Calculated properties

DFT-PBEsol predicts that the (110) surface of AlN (space group F-43m) (20.1 Å film) has a surface energy of 2.43 J/m2.
PBE+D3(BJ) predicts that C1 Ge2 Si1(11$\bar{2}$0) surface (space group R3m) (3.5-Å-thick slab) (remark: doubtful: it includes the strain energy of another functional's geometry) has a surface energy of 0.89 J/m2.
DFT-PBE predicts that Cr1 Hf1 N3 Zr1(110) surface (space group I4mm) (4.5-Å-thick slab) has a surface energy of 1.26 J/m2.
DFT-PBEsol predicts that the (001) surface of CoCu3 (space group Cmcm) (7.0 Å film) has a surface energy of 2.12 J/m2.
MACE-MPA-0 (machine-learned potential) predicts that the (11-20) surface of AgZn3 (space group P-6m2) (8.6 Å film) has a surface energy of 0.73 J/m2.
DFT-PBE predicts that Cl6 Cs2 Te1(111) surface (space group Fm$\bar{3}$m) (11.6-Å-thick slab) (remark: doubtful: it includes the strain energy of another functional's geometry) has a surface energy of 0.01 J/m2.
DFT-PBE predicts that the (0001) surface of Rh3Si2 (space group P-3m1) (20.2 Å film) (remark: doubtful: it includes the strain energy of another functional's geometry) has a surface energy of 1.69 J/m2.
PET-OMat-S (machine-learned potential) predicts that scheelite-type RbTcO$_4$(001) surface (space group I4$_1$/a) (6.5-Å-thick slab) has a surface energy of 0.12 J/m2.
MACE-MPA-0 (machine-learned potential) gives the (100) surface of CsAg3S2 (space group C2/m) (7.3 Å film) a surface energy of 0.39 J/m2.
DFT-PBE gives the (100) surface of CaLi2 (space group I4/mmm) (5.7 Å film) (remark: doubtful: it includes the strain energy of another functional's geometry) a surface energy of 0.52 J/m2.
r2SCAN+D3(BJ) gives ordered Mg$_{0.5}$Hg$_{0.5}$Se(11$\bar{2}$0) surface (space group R3m) (8.6-Å-thick slab) (remark: doubtful: it includes the strain energy of another functional's geometry) a surface energy of 0.45 J/m2.
DFT-PBE predicts that the (10$\bar{1}$0) surface of breithauptite (NiSb) (space group P6$_3$/mmc) (13.8-Å-thick slab) has a surface energy of 0.78 J/m2.
PBE+D3 gives Ba1 S1 Se1(010) surface (space group Cc) (4.9-Å-thick slab) (remark: doubtful: it includes the strain energy of another functional's geometry) a surface energy of 0.54 J/m2.
MACE-MPA-0 (machine-learned potential) gives Co6 Pd1(100) surface (space group C2/m) (8.4-Å-thick slab) a surface energy of 2.22 J/m2.
DFT-PBEsol predicts that Ge1 Sc2 Se1 Te3(010) surface (space group Imm2) (5.7-Å-thick slab) (remark: doubtful: it includes the strain energy of another functional's geometry) has a surface energy of 0.31 J/m2.
MACE-MPA-0 (machine-learned potential) gives Hf1 N4 Nb1 Zr2(11$\bar{2}$0) surface (space group P$\bar{6}$m2) (7.7-Å-thick slab) a surface energy of 2.15 J/m2.
WC gives ordered AlAs$_{0.5}$Sb$_{0.5}$(11$\bar{2}$0) surface (space group R3m) (4.2-Å-thick slab) (remark: doubtful: it includes the strain energy of another functional's geometry) a surface energy of 0.55 J/m2.
PET-MAD-S 1.6 (machine-learned potential) predicts that orthorhombic MgSiN$_2$(100) surface (8.0-Å-thick slab) has a surface energy of 2.02 J/m2.
DFT-PBEsol gives ordered AlP$_{0.2}$As$_{0.8}$(100) surface (space group I$\bar{4}$m2) (6.0-Å-thick slab) a surface energy of 0.90 J/m2.
DFT (LDA) predicts that Mg2 Pt1 Si1(10$\bar{1}$0) surface (space group P6$_3$/mmc) (11.0-Å-thick slab) has a surface energy of 1.61 J/m2.
PET-OMat-S (machine-learned potential) gives ordered W$_{0.5}$Mo$_{0.5}$(100) surface (space group Cmmm) (11.1-Å-thick slab) a surface energy of 3.56 J/m2.
PET-OMAD-S (machine-learned potential) predicts that η2-AlCu(100) surface (space group C2/m) (10.9-Å-thick slab) has a surface energy of 1.67 J/m2.
SevenNet-0 (machine-learned potential) predicts that the (110) surface of B2 CoFe (space group Pm-3m) (10.0 Å film) has a surface energy of 2.05 J/m2.
DFT-PBE gives corundum-type In$_2$O$_3$(0001) surface (space group R$\bar{3}$c) (4.9-Å-thick slab) a surface energy of 1.06 J/m2.
optB88-vdW gives Hf1 O2(010) surface (space group P2$_1$2$_1$2) (10.3-Å-thick slab) a surface energy of 3.12 J/m2.
DFT-PBEsol gives Al2 Fe3 Si3(100) surface (space group P$\bar{1}$) (8.4-Å-thick slab) a surface energy of 2.84 J/m2.
DFT (r2SCAN) gives B3 AlP(110) surface (7.8-Å-thick slab) a surface energy of 1.02 J/m2.
DFT-PBE predicts that the (010) surface of HfZrTiN3 (space group Imm2) (8.9 Å film) (remark: doubtful: it includes the strain energy of another functional's geometry) has a surface energy of 1.44 J/m2.
PET-OMAD-S (machine-learned potential) predicts that ordered Ge$_{0.5}$Si$_{0.5}$O$_2$(100) surface (space group P$\bar{4}$2$_1$m) (4.3-Å-thick slab) has a surface energy of 1.09 J/m2.
DFT-PBE predicts that F1 K1(001) surface (space group Fm$\bar{3}$m) (8.1-Å-thick slab) has a surface energy of 0.18 J/m2.
DFT (LDA) predicts that Mo1 Ta1 W1(010) surface (space group Fmm2) (9.2-Å-thick slab) (remark: doubtful: it includes the strain energy of another functional's geometry) has a surface energy of 3.39 J/m2.
As measured, the (110) surface of InP (F-43m) has a surface energy of 0.86 J/m² (single crystal, (110) face, indentation bend fracture). DFT-PBEsol predicts that the (110) surface of zinc-blende InP (space group F-43m) (8.3 Å film) has a surface energy of 0.69 J/m2.